| Compound | Space group | Case | Theory | Remark | Result |
|---|---|---|---|---|---|
| (010)-oriented ordered Mg₀.₂₅Zn₀.₇₅S₀.₇₅Se₀.₂₅ surface | Cm, No. 8 | film 7.8 angstroms in thickness | TPSS | doubtful: it includes the strain energy of another functional's geometry | surface energy 0.35 J/m2 |
| ordered In₀.₅Ga₀.₅S | Pmn2₁, No. 31 | neutral S vacancy defect (Vac_S) (next to 1 Ga and 2 In), 32-site supercell, all Δμ = 0 relative to the elemental phases | LDA | doubtful: it includes the strain energy of another functional's geometry | defect formation energy 2.57 eV |
| (101̄0)-oriented NiAs-type chromium antimonide surface | - | film 13.5 angstroms in thickness | AM05 | - | net moment 1.35 μB/atom |
| (110)-oriented ordered Zr₀.₅Ti₀.₅N surface | P4/mmm, No. 123 | film 4.4 angstroms in thickness | r²SCAN | - | density of states within about 0.2 eV of the Fermi level 0.557 states/eV per atom |
| ordered Zr₀.₅Ti₀.₅GeSi | F222, No. 22 | - | GGA-PBE | without LO-TO splitting | top optical phonon 371 cm-1 |
| Hf₃CN₂ | P2/m, No. 10 | substitutional S impurity at the N site (S_N) (site 1 of 3), substituted fraction x = 1/8 | GGA-PBEsol | - | density of states within about 0.4 eV of the Fermi level 0.269 states/eV per atom |
| ZnCuRh4O8 | F-43m | - | WC | doubtful: it includes the strain energy of another functional's geometry | energy of formation -0.79 eV/atom |
| ordered SnS₁.₅Se₀.₅ | Cm, No. 8 | 2D sheet, 2-layer stack | PBE+D3(BJ) | - | mean distance to the nearest neighbour 2.607 Å; height between the outermost atoms 9.015 Å; mean spacing of the layers 5.897 Å |
| (112̄0)-oriented Mg₂PCl surface | P3m1, No. 156 | film 9.9 angstroms in thickness | TPSS | - | electron affinity 3.31 eV |
| Sc4HfZrO10 | Amm2 | - | GGA-PBE | - | hole mass (harmonic mean over directions) 1.603 m_e |
| NbWS3Te | P3m1 | Sb substituting for Te, under +0.8% of biaxial strain in the (0001) plane (on the ordered crystal's own axes), 1 in 4 | MACE-MPA-0 (machine-learned potential) | doubtful: it includes the strain energy of another functional's geometry | substitution energy 0.54 eV |
| Mg3Zn2CdTe6 | P31m | - | GGA-PBEsol | doubtful | static permittivity 9.7 |
| Ti₁₂BCSi₄ | P6̄2m, No. 189 | - | GGA-PBEsol | doubtful: it includes the strain energy of another functional's geometry | energy of formation -0.71 eV/atom |
| ordered Ge₀.₂₅Si₀.₇₅O₂ | C2, No. 5 | substitutional N impurity at the O site (N_O) (site 2 of 4), x_N = 6.25% | GGA-PBE | - | net spin moment of the cell 1 μB; largest spin moment on one atom 0.564 μB |
| ordered Mg₀.₅Zn₀.₅O | R3̄m, No. 166 | - | GGA-PBE | - | lattice constant a 3.042 Å; lattice constant c 14.81 Å; density 5.108 g/cm³; mean distance to the nearest neighbour 2.135 Å; shortest distance between two atoms 2.122 Å |
| (112̄0)-oriented MnZnTe₂ surface | R3m, No. 160 | film 6.5 angstroms in thickness | GGA-PBE | not the ground state | ionization energy 4.52 eV |